Simulation summary

At the DFT-PBEsol level, HfSiO4 (space group #4) ((001) biaxial strain, ε = -1%) shows a mean electron effective mass of 0.65 electron masses.
At the revTPSS level, MnSiCO (space group Cm) (+0.75% biaxial strain in the (001) plane) shows a mean electron effective mass of 1.21 electron masses.
At the DFT (LDA) level, SnGe3Se4 (space group #6) (+1% axial strain in the [100] direction) (remark: doubtful) shows a mean electron effective mass of 0.18 electron masses.
According to DFT-PBE, hexagonal Y2O2S has a mean electron effective mass of 0.68 electron masses.
According to PBE+D3(BJ), HfPtS2Se2 (space group #10) (remark: doubtful) has a mean electron effective mass of 0.43 electron masses.
According to DFT-PBEsol, Mg4SnGeSi2O12 (space group P1) (+2% biaxial strain in the (100) plane) has a mean electron effective mass of 0.47 electron masses.
At the DFT-r2SCAN level, BeZn3S4 (space group #156) ((11-20) biaxial strain, ε = +2%) shows a mean electron effective mass of 0.23 electron masses.
At the GFN1-xTB (tight binding) level, Mo4SeS7 (space group #8) ((001) biaxial strain, ε = +0.75%) (remark: doubtful: it relaxed to a cell whose proportions differ from the given one's by over 8%) shows a mean electron effective mass of 0.81 electron masses.
At the WC level, SnO2 (space group P42/nmc) shows a mean electron effective mass of 0.15 electron masses. As measured, SnO2 (P42/mnm) has an electron mass of 0.3 m_e (density-of-states).
At the vdW-DF-cx level, Cu4In3AlO8 (space group #12) (+1.5% (001) biaxial strain, out-of-plane dimension fixed) shows a mean electron effective mass of 0.45 electron masses.
At the rVV10 level, Hf3S4Se2 (space group #164) shows a mean electron effective mass of 0.62 electron masses.
At the GLLB-SC level, GeSiO4 (space group C2) (+1.5% uniaxial strain along [001]) shows a mean electron effective mass of 0.71 electron masses.